Simulation summary

With B2GP-PLYP-D3(BJ)//ωB97X-D3(BJ), we obtain for the gas-phase dissociative electron attachment e⁻ + MoCpCl(CO)2 → MoCl(CO)2 + Cp⁻ (remark: not checked against measurements; a ground state's spin is unsure) a thermochemical threshold energy at 0 K of 2.61 eV.